First-principles data

We ran G0W0 from r²SCAN, plus r²SCAN's shift by spin-orbit coupling on pyrite-type PtAs2 (r²SCAN-relaxed geometry) and found that its computed band gap is 0.5 eV. Experimentally, PtAs2 (Pa-3) has a band gap of 0.5 eV (polycrystal, thermal gap, approximate, sintered sample, resistivity vs temperature).

We ran HSE06+SOC on holes in BiScS3 [R3c] and found that its Seebeck coefficient at 900 K (doping 1e+18 per cm³) is 724 μV/K, its Seebeck coefficient at 900 K (doping 1e+19 per cm³) is 526 μV/K, its Seebeck coefficient at 900 K (doping 1e+20 per cm³) is 329 μV/K and its Seebeck coefficient at 900 K (doping 1e+21 per cm³) is 145 μV/K.

When Mg4Nb2O9 [P-3c1] is calculated with r2SCAN meta-GGA, the electron polaron mass is 3.7 m_e.

We ran HSE06 hybrid DFT on an interstitial bromine impurity at the film-substrate interface of GaP on Si(001) (areal density 1.69 × 10¹⁴ cm⁻²) and found that its segregation energy (from the interior of Si) is -0.30 eV.

We ran HSE06+SOC on holes in Al2Se5 [C2/m] and found that its Seebeck coefficient at 300 K (doping 1e+18 per cm³) is 578 μV/K, its Seebeck coefficient at 300 K (doping 1e+19 per cm³) is 381 μV/K, its Seebeck coefficient at 300 K (doping 1e+20 per cm³) is 197 μV/K and its Seebeck coefficient at 300 K (doping 1e+21 per cm³) is 60 μV/K.

When Sc3MnFe8 [R3m] is calculated with r²SCAN+SOC, the magnetic anisotropy constant is -0.11 MJ/m³ and the magnetic anisotropy energy is -0.013 meV per magnetic atom.

When free holes in orthorhombic SrV2O6 [Pnma] is calculated with HSE06+SOC (remark: The holes are so heavy that they may hop rather than move in bands, which the calculation assumes), the highest power factor over relaxation time (300 K) is 11 ×10¹⁰ W/(m K² s).

When a silver interstitial defect (Ag_i) in LaAlO3 glass (mean value across sites, Fermi level pinned to the valence band edge, Ag reservoir: fcc metal) is calculated with r2SCAN meta-GGA (remark: the same calculation in HSE06 failed its lab check; a learned potential made the glass), the formation energy (charge +3) is -0.75 eV.

When tetragonal SrPt2AlSn [P4/nmm] is calculated with r2SCAN meta-GGA, the quadrupole coupling size (Al) is 0.253 MHz and the highest NQR line (Al) is 0.076 MHz.

When Te-Ge-Se glass (39 at.% Ge and 21 at.% Se, balance Te) is calculated with r²SCAN with HSE06's shift (remark: a learned potential made the glass; this method failed a lab check: Tauc gap, between like materials), the computed Tauc gap is 0.614 eV.

We ran r²SCAN+rVV10 on PbTiO3(100) (Pm-3m) on top of In2Si2O7(110) (C2/m) and found that its interface dipole is -0.26 eV.

When 197Au Mössbauer spectroscopy of tetragonal Tb2Au2In [P4/mbm] is calculated with r2SCAN meta-GGA, the quadrupole splitting (Au) is 2.37 mm/s, the field gradient Vzz (Au) is 21.4 ×10²¹ V/m² and the field gradient's asymmetry (Au) is 0.53.

When monoclinic SrAg2GeSe2S2 [C2] is calculated with r2SCAN meta-GGA, the rms displacement at 298 K (Ge, a) is 0.104 Å, the rms displacement at 298 K (Ge, b) is 0.106 Å, the rms displacement at 298 K (Ge, c) is 0.097 Å, the rms displacement at 298 K (Se, a) is 0.120 Å, the rms displacement at 298 K (Se, b) is 0.126 Å and the rms displacement at 298 K (Se, c) is 0.111 Å.

When electrons in Bi7Ta3O18 [C2/m] is calculated with HSE06 hybrid DFT, the Seebeck coefficient at 900 K (doping 1e+18 per cm³) is -686 μV/K, the Seebeck coefficient at 900 K (doping 1e+19 per cm³) is -488 μV/K, the Seebeck coefficient at 900 K (doping 1e+20 per cm³) is -294 μV/K and the Seebeck coefficient at 900 K (doping 1e+21 per cm³) is -117 μV/K.

When tetragonal YAgAuSi2 [I-4m2] is calculated with r2SCAN meta-GGA, the quadrupole coupling size (Au) is 142 MHz, the highest NQR line (Au) is 71.1 MHz, the field gradient Vzz (Si) is -0.80 ×10²¹ V/m² and the field gradient's asymmetry (Si) is 0.27.

When monoclinic Pt2AuBi8 [C2/m] is calculated with r²SCAN+rVV10, the field gradient Vzz (Pt) is -8.39 ×10²¹ V/m², the field gradient's asymmetry (Pt) is 0.55, the field gradient Vzz (Au) is -22.0 ×10²¹ V/m², the field gradient's asymmetry (Au) is 0.26, the quadrupole coupling size (Au) is 291 MHz and the highest NQR line (Au) is 147 MHz.

When the 197Au Mössbauer spectrum of Ba8Au3Zn [R-3m] is calculated with r²SCAN+rVV10, the quadrupole splitting (Au) is -0.46 mm/s, the field gradient Vzz (Au) is -4.22 ×10²¹ V/m² and the field gradient's asymmetry (Au) is 0.39.

When ScRuIrIn [Pmmm] is calculated with r2SCAN meta-GGA, the field gradient Vzz (Ir) is -13.9 ×10²¹ V/m², the field gradient's asymmetry (Ir) is 0.94, the quadrupole coupling size (Ir) is 275 MHz and the highest NQR line (Ir) is 156 MHz.

We ran r²SCAN+rVV10 on Ti5Si4(001) (P41212) on top of NbP(001) (I41md) (remark: the work of separation and contact potential missed their lab checks) and found that its work of separation is 2.73 J/m² and its contact potential is -0.18 eV.

We ran r²SCAN with HSE06 band edges on vanadium substituting for magnesium in monoclinic MgZn2(AsO4)2 [P21/c] (remark: further charges may be stable) and found that its zero phonon line (electron capture at charge +2) is 3.09 eV, its relaxation energy (electron capture at charge +2) is 1.05 eV, its mean phonon energy (electron capture at charge +2) is 84 meV, its emission peak if radiative (electron capture at charge +2) is 2.04 eV and its emission width at 300 K (electron capture at charge +2) is 0.72 eV.

When tetragonal V2CrIr9 [P4/mmm] is calculated with r²SCAN+SOC, the magnetic anisotropy constant is 1.80 MJ/m³ and the magnetic anisotropy energy is 1.9 meV per magnetic atom.

When calcium substituting for sodium (Ca_Na) in monoclinic Na4MgTeO6 [C2] (lattice site 2a (0 0.32 0), growth environment most favourable for its incorporation) is calculated with r²SCAN with HSE06 band edges (remark: further charges may be stable), the formation energy with Fermi level in mid gap is -0.23 eV.

We ran r²SCAN with HSE06 band edges on nickel substituting for niobium (Ni_Nb) in monoclinic SnNb2O6 [C2/c] (at the chemical potential limit most favorable to the defect) and found that its formation energy with Fermi level at valence band top (charge -1) is 5.38 eV, its formation energy with Fermi level at valence band top (charge -2) is 5.45 eV and its formation energy with Fermi level at valence band top (charge -3) is 5.75 eV.

When a CaHCl(001) (P4/nmm)/ZnGa2O4(100) (Fd-3m) stack is calculated with r²SCAN+rVV10 with HSE06 band edges (remark: this method missed its lab check), the valence offset (film less substrate) is -0.48 eV and the conduction offset (film less substrate) is 0.03 eV.